DFT results

compound  system  functional  remark  removal energy (at the easiest site found, with any ligands taken from the surface) [eV]
Br adsorbed on clean TiN(100), coverage 1.4 nm⁻²  removal of one surface atom as TiBr(g), 0.71 nm² cell  r2SCAN+rVV10  not checked against measurements; an upper bound  7.88
Si(111), with one Cl on each top Si atom, after adsorbing 1.7 Cl per nm²  removal of one surface atom as SiCl2(g), 1.15 nm² cell  rev-vdW-DF2//r2SCAN+rVV10  not checked against measurements; a rebuilt layer, which a real surface needn't reach; an upper bound  1.48
Si0.5Ge0.5(100), with OH on each dimer's Si and H on its Ge, on alternate sides of the row, after replacing 3.3 OH per nm² by Cl  removal of one surface atom as GeCl4(g), 1.23 nm² cell  rev-vdW-DF2//r2SCAN+rVV10  not checked against measurements; an upper bound; one random arrangement of the alloy  7.63
initially clean Ru(10-10) after adsorption of 6.5 O atoms per nm²  removal of one surface atom as Ru(g), 0.92 nm² cell  r2SCAN+rVV10  not checked against measurements; an upper bound; r2SCAN+rVV10's magnetism here may be an artefact  7.98